When the Pd2PtGe2(100) surface [No. 36] (5.7 Å slab) is calculated with DFT (r2SCAN), the average nearest-neighbor distance ⟨d_NN⟩ is 2.435 Å, the slab thickness d between the centres of the outermost atoms is 4.103 Å and the minimum atomic pair distance r_min is 2.411 Å.
We ran DFT (r2SCAN) on the OsAl(110) surface [No. 221] (8.5 Å slab) and found that its average nearest-neighbor distance ⟨d_NN⟩ is 2.572 Å, its slab thickness d between the centres of the outermost atoms is 6.404 Å and its minimum atomic pair distance r_min is 2.561 Å.
We ran r²SCAN+D3(BJ) on a sheet of BiTeCl [P63mc] (1 layer) and found that its average nearest-neighbor distance ⟨d_NN⟩ is 2.969 Å, its vertical distance between the top and bottom atoms is 3.379 Å and its cell parameter a is 4.257 Å.
We ran DFT (r2SCAN) on the Ru3NiAl6(010) surface [No. 38] (8.6 Å slab) and found that its average nearest-neighbor distance ⟨d_NN⟩ is 2.481 Å, its slab thickness d between the centres of the outermost atoms is 6.719 Å and its minimum atomic pair distance r_min is 2.361 Å.
We ran DFT (r2SCAN) on the ScZr2Zn5(100) surface [No. 139] (6.6 Å slab) and found that its average nearest-neighbor distance ⟨d_NN⟩ is 2.703 Å, its slab thickness d between the centres of the outermost atoms is 4.788 Å and its minimum atomic pair distance r_min is 2.596 Å.
When the MgHgSe2(110) surface [No. 122] (10.6 Å slab) is calculated with hybrid DFT (HSE06), the average nearest-neighbor distance ⟨d_NN⟩ is 2.560 Å, the slab thickness d between the centres of the outermost atoms is 9.004 Å and the minimum atomic pair distance r_min is 2.509 Å.
We ran DFT (r2SCAN) on the Mg2Pd(101) surface [No. 140] (8.4 Å slab) and found that its average nearest-neighbor distance ⟨d_NN⟩ is 2.651 Å, its slab thickness d between the centres of the outermost atoms is 6.816 Å and its minimum atomic pair distance r_min is 2.613 Å.
We ran DFT (r2SCAN) on the PdNiCuIn2(11-20) surface [No. 156] (6.4 Å slab) and found that its average nearest-neighbor distance ⟨d_NN⟩ is 2.546 Å, its slab thickness d between the centres of the outermost atoms is 4.567 Å and its minimum atomic pair distance r_min is 2.466 Å.
When the ScCrO4(110) surface [No. 141] (7.2 Å slab) is calculated with DFT (r2SCAN), the average nearest-neighbor distance ⟨d_NN⟩ is 1.756 Å, the slab thickness d between the centres of the outermost atoms is 6.720 Å and the minimum atomic pair distance r_min is 1.657 Å.
When the (10-10) surface of Ni6Ge2Si [P-62m] (5.6 Å film) is calculated with DFT (PBEsol), the average nearest-neighbor distance ⟨d_NN⟩ is 2.318 Å, the slab thickness d between the centres of the outermost atoms is 3.885 Å and the minimum atomic pair distance r_min is 2.264 Å.
When the CaIrO4(010) surface [No. 14] (5.1 Å slab) is calculated with DFT (r2SCAN), the average nearest-neighbor distance ⟨d_NN⟩ is 1.896 Å, the slab thickness d between the centres of the outermost atoms is 4.399 Å and the minimum atomic pair distance r_min is 1.796 Å.
When the Pd6Al5(001) surface [No. 71] (19.3 Å slab) is calculated with DFT (r2SCAN), the average nearest-neighbor distance ⟨d_NN⟩ is 2.574 Å, the slab thickness d between the centres of the outermost atoms is 17.27 Å and the minimum atomic pair distance r_min is 2.489 Å.